{"formula": "Si(100)-(2×1) with H-saturated dimers (1 H on each dimer Si)", "case": "recoil ejection of Si from the surface, kick along the outward normal to the Si atom, which has 4 Si-Si bonds to the surface and lies 2.61 Å below the highest atom, 1.18 nm² cell at 0 K", "xc": "r2SCAN", "remark": "this method missed its lab check on differences between elements' cohesive energies", "energy required to fully detach neutral Si without re-optimisation of any atomic positions [eV]": 9.10}